Computed values

Calculations on LaPdPtSb2 [P4/nmm, No. 129] with DFT (r2SCAN) yield a resistivity times mean free path along worst axis of 61.4 ×10⁻¹⁶ Ω m².

Calculations on Ba6Pt2NBr3 [C2/m, No. 12] with r²SCAN+rVV10 yield a resistivity times mean free path along worst axis of 96.7 ×10⁻¹⁶ Ω m².

With DFT (r2SCAN), we obtain for CuGe [P63/mmc, No. 194] a resistivity times mean free path along worst axis of 8.74 ×10⁻¹⁶ Ω m².

Calculations on Ca2AgGe3 [Fddd, No. 70] with DFT (r2SCAN) yield a resistivity times mean free path along worst axis of 90.5 ×10⁻¹⁶ Ω m².

Calculations on Ti2IrPdCu2Ga2 [P-4m2, No. 115] with DFT (r2SCAN) yield a resistivity times mean free path along worst axis of 16.6 ×10⁻¹⁶ Ω m².

Calculations on Ti5RuRh4 [P4/mmm] with DFT (r2SCAN) yield a resistivity times mean free path along worst axis of 16.5 ×10⁻¹⁶ Ω m².

Calculations on CuNbSe2 [P63mc] with DFT (r2SCAN) yield a resistivity times mean free path along worst axis of 685 ×10⁻¹⁶ Ω m².

With DFT (r2SCAN), we obtain for Ca2Pt4Ga3As [P-4m2, No. 115] a resistivity times mean free path along worst axis of 91.6 ×10⁻¹⁶ Ω m².